the reaction Ru(dmpd)* → Ru* + dmpd* on Ru(10-15) (dmpd: 2,4-dimethylpentadienyl) was studied in rev-vdW-DF2 (remark: an earlier saddle may be higher), where its breaking Ru-C bond distance at the TS equals 2.69 Å, its modulus of the imaginary harmonic frequency of the transition structure on a rigid slab equals 36 cm^-1, its net adsorbate charge at the transition state from Bader analysis equals -0.42 e and its ΔE_ZPE‡ for the forward reaction equals -0.02 eV.